Simulation summary

[HISS] Ge3Si2C (P3m1), (10-10) in-plane biaxial strain of -1%: energy relative to the unstrained structure = 2.821 meV/atom, average in-plane stress (σxx + σyy)/2 (tensile > 0) = -2.600 GPa
[PET-OMat-S (machine-learned potential)] Zn2HgCdMg2Te6 (P2), (001) in-plane biaxial strain of +1.2%: energy relative to the unstrained structure = 2.034 meV/atom, average in-plane stress (σxx + σyy)/2 (tensile > 0) = 0.905 GPa
[PBEsol] SnCdS2 (C2/m), (001) in-plane biaxial strain of -2.4%: energy relative to the unstrained structure = 9.344 meV/atom, average in-plane stress (σxx + σyy)/2 (tensile > 0) = -2.921 GPa
[PET-MAD-S 1.6 (machine-learned potential)] Mg2PN3 (Cmc21), (100) in-plane biaxial strain of +2%: energy relative to the unstrained structure = 7.657 meV/atom, average in-plane stress (σxx + σyy)/2 (tensile > 0) = 5.669 GPa
[PET-OMAD-S (machine-learned potential)] half-Heusler GaPtTa, uniaxially strained by -2% along [110]: energy relative to the unstrained structure = 4.197 meV/atom, uniaxial stress σ (positive in tension) = -3.683 GPa
[PBEsol] Ca2BaBr6 (P-31m), uniaxially strained by -1.2% along [0001]: energy relative to the unstrained structure = 0.189 meV/atom, uniaxial stress σ (positive in tension) = -0.142 GPa
[SCAN+rVV10] AlBN2 (P3m1), strained +4.5% in shear between [11-20] and [1-100]: energy relative to the unstrained structure = 6.835 meV/atom, σ_shear = 5.671 GPa
[LDA] zinc metagermanate (ZnGeO3) (Amm2), under uniaxial strain of +3% in the [010] direction, other dimensions fixed: energy relative to the unstrained structure = 10.02 meV/atom, uniaxial stress σ (positive in tension) = 7.711 GPa
[r2SCAN] Cu2GeS2Te (Imm2), -1% uniaxial strain along [010]: energy relative to the unstrained structure = 0.677 meV/atom, uniaxial stress σ (positive in tension) = -1.051 GPa
[SCAN+rVV10] Ge3S5Se (Cm), under biaxial strain of +3% in the (001) plane, other dimensions fixed: energy relative to the unstrained structure = 11.87 meV/atom, average in-plane stress (σxx + σyy)/2 (tensile > 0) = 2.879 GPa
[r2SCAN] ordered Hg0.5Zn0.5S0.5Se0.5 (R3m), (0001) in-plane biaxial strain of -0.5%: energy relative to the unstrained structure = 0.375 meV/atom, average in-plane stress (σxx + σyy)/2 (tensile > 0) = -0.495 GPa
[PBEsol] ordered Mg0.4Cd0.4Hg0.2Se0.2Te0.8 (Cm), (010) in-plane biaxial strain of -3%: energy relative to the unstrained structure = 11.32 meV/atom, average in-plane stress (σxx + σyy)/2 (tensile > 0) = -1.825 GPa